DFT results

When the gas-phase dissociative electron attachment e⁻ + MoO2Cl(OMe) → MoOCl(OMe) + O⁻ is calculated with PBE0-D3(BJ)//ωB97X-D3(BJ) (remark: not checked against measurements), the thermochemical threshold energy at 0 K is 4.75 eV.

When gaseous GaHMe2 (name: hydridodimethylgallium) is calculated with binary-encounter-Bethe (BEB) theory on Hartree-Fock orbitals with an ωB97M-V threshold (remark: not checked against measurements), the electron-impact ionization rate coefficient (Maxwellian electrons, kT = 2 eV) is 2.2e-16 m³/s, the electron-impact ionization rate coefficient (Maxwellian electrons, kT = 3 eV) is 1.9e-15 m³/s, the electron-impact ionization rate coefficient (Maxwellian electrons, kT = 5 eV) is 1.3e-14 m³/s and the electron-impact ionization rate coefficient (Maxwellian electrons, kT = 10 eV) is 6.6e-14 m³/s.

We ran transition-state theory with Eckart tunneling on PW6B95-D3(BJ)//ωB97X-D3(BJ) on the protonolysis reaction NbF5 + HN(CH3)2 → Nb(N(CH3)2)F4 + HF in the gas phase (remark: the same calculation in ωB97M-V missed its lab check on rates; the pair may be trapped as a complex) and found that its log10 of the rate constant in cm³ molecule⁻¹ s⁻¹ (100 °C, high-pressure limit) is -19.4, its log10 of the rate constant in cm³ molecule⁻¹ s⁻¹ (200 °C, high-pressure limit) is -18.2, its log10 of the rate constant in cm³ molecule⁻¹ s⁻¹ (300 °C, high-pressure limit) is -17.3 and its log10 of the rate constant in cm³ molecule⁻¹ s⁻¹ (400 °C, high-pressure limit) is -16.6.

We ran HSE06 + Boltzmann transport with a constant mean free path on NiAs-type PtBi in P63/mmc (r2SCAN structure) (remark: not checked against measurements) and found that its transverse orbital magnetoresistance Δρ/ρ (averaged over three axes, with field times mean free path at 100 T nm) is 1.2 %, its transverse orbital magnetoresistance Δρ/ρ (averaged over three axes, with field times mean free path at 1000 T nm) is 28 %, its longitudinal orbital magnetoresistance Δρ/ρ (averaged over three axes, with field times mean free path at 100 T nm) is 0.59 % and its longitudinal orbital magnetoresistance Δρ/ρ (averaged over three axes, with field times mean free path at 1000 T nm) is 13 %.

When the gas-phase ion-pair formation e⁻ + AcOtBu → (CH3)3COCO⁺ (as loosely held pieces) + CH3⁻ + e⁻ (parent molecule: tert-butyl acetate) is calculated with ωB97M-V//ωB97X-D3(BJ) (remark: not checked against measurements), the thermochemical threshold energy at 0 K is 9.52 eV.

When a defect pair of a germanium-on-gallium substitution and a vacant gallium site in wurtzite GaN in P63mc (charge -1, spin 1/2, about Cs symmetry, nucleus: Ga with 4 N at 1.92 to 1.98 Å, 1.92 Å from the atom with the most spin, mean of 2 alike) is calculated with HSE06, the quadrupole coupling eQVzz/h of ⁶⁹Ga is 16.7 MHz, the field-gradient asymmetry η is 0.14, the net spin on the atom (in its Voronoi cell) is -0.006 electrons, the net s spin on the atom (in its PAW sphere) is -0.006 electrons, the net p spin on the atom (in its PAW sphere) is -0.012 electrons and the net d spin on the atom (in its PAW sphere) is 0.008 electrons.

When a surface Si atom (bonded to 3 Co and 2 Si, and to N of the adsorbate; 0.1 Å above the adsorbate-free surface's top heavy atom; one of 3 alike) beside intact adsorbed Zr(NMe2)4 on clean CoSi2(111) with the surface stacking sequence Si/Co/Si (coverage 0.91 per nm²) is calculated with r2SCAN ΔSCF on r2SCAN+rVV10 geometries (remark: its lab check passed, but had no case like this), the core-level Si 2p3/2 binding energy (from the Fermi level, calibrated to one measured line) is 99.36 eV, the core-level Si 2p3/2 binding-energy shift (relative to the substrate's own line) is -0.03 eV, the initial-state part of the Si 2p3/2 shift (relative to the substrate's own line) is -0.07 eV and the final-state (screening) part of the Si 2p3/2 shift (relative to the substrate's own line) is 0.04 eV.

We ran B2GP-PLYP-D3(BJ)//ωB97X-D3(BJ) on the gas-phase dissociation C2HF → CF + CH (parent molecule: fluoroacetylene) (remark: not checked against measurements) and found that its bond dissociation energy at 0 K is 7.52 eV.